Task: estimate the r2SCAN result for La₄NiCu₃ in Pmm2, orthorhombic.
Answer: formation energy from the elements -0.18 eV per atom

Task: estimate the r2SCAN result for Ag₄Zn₃Al₂ in P-1, triclinic.
Answer: shear modulus G 44.2 GPa, Young's modulus 116 GPa, Poisson ratio 0.32, density 8.02 g cm⁻³, bulk modulus (K) 105 GPa and universal anisotropy index A^U 0.31

Q: What does r2SCAN+rVV10 give for La2SiCl2 in R-3m?
A: The volume is 30.5 Å³ per atom.

Task: estimate the r2SCAN result for Nb₂PtAu₂ in Immm, orthorhombic.
Answer: Nb 4d partial density of states at the Fermi level per eV per Nb atom 1.15, Pt 5d partial density of states at the Fermi level per eV per Pt atom 0.50 and Au 5d partial density of states at the Fermi level per eV per Au atom 0.14

Task: estimate the r2SCAN result for Na₃BS₃ (sodium orthothioborate) in C2/c, monoclinic.
Answer: ∂Eg/∂p -35.5 meV/GPa, calculated bandgap volume deformation potential αV 0.79 eV, calculated dE_g^dir/d ln V 1.35 eV and bulk modulus (K) 22.3 GPa

Task: estimate the r2SCAN result for PdAu₄Zn in C2/m, monoclinic.
Answer: plasma energy 6.85 eV, root-mean-square Fermi velocity 10.8 ×10⁵ m/s, electrical resistivity times electron MFP 11.7 ×10⁻¹⁶ Ω m², min. plasma freq. 5.87 eV, maximum plasma frequency 8.04 eV and ρ × λ (best axis) 8.65 ×10⁻¹⁶ Ω m²

Q: What does r2SCAN give for Ca₄PtCu in C2/c, monoclinic?
A: The D(EF) with spin-orbit interaction is 0.56 per eV per atom and the binding energy per atom relative to free atoms (SOC included) is 3.27 eV per atom.

Q: What does r2SCAN give for Ba₂In₄Ga₃Bi in P-4m2, tetragonal?
A: The D(EF) is 0.32 per eV per atom.